Ge$_{3}$Se$_{4}$ (P2$_{1}$2$_{1}$2$_{1}$, orthorhombic) by DFT-HSE06 => theoretical smallest valence-to-conduction band separation at the same k-point 1.99 eV, theoretical electronic band gap E$_{g}$ with SOC included 1.76 eV